DFT results

With r²SCAN, we obtain for Mg2SnZnO4 in I4mm (at 6 GPa) an electron band mass of 0.35 m0.

Calculations on LiFeSiO4 in Pnma with r²SCAN yield a maximum site-projected spin moment of 4.150 μB.